DFT results

Calculations on a neutral Ti vacancy in Ti2WIn (P4/mmm) (32-atom cell) with HSE06 hybrid DFT yield a density of electronic states g(E) within roughly 0.4 eV on either side of the Fermi level of 0.463 states/eV per atom.
Calculations on AlScTe3 (R-3, No. 148) with SevenNet-l3i5 (machine-learned potential) yield a polycrystalline shear modulus in the Voigt-Reuss-Hill approximation of 16.96 GPa, an E_Hill of 43.81 GPa, a second-order elastic constant C11 of 58.15 GPa, a second-order elastic constant C12 of 23.86 GPa, a second-order elastic constant C13 of 24.35 GPa and a second-order elastic constant C33 of 54.37 GPa.
With r2SCAN+D3(BJ)-ATM, we obtain for a neutral nitrogen vacancy defect in Ti4N (Pm-3m, No. 221) (nitrogen-rich, 35 atoms/cell) a formation enthalpy of 4.63 eV.
With AM05, we obtain for the (010) facet of ZnTi2Ge3 (Amm2, No. 38) (5.5 Å thick layer) (remark: doubtful: it includes the strain energy of another functional's geometry) a surface energy γ of 2.13 J m⁻².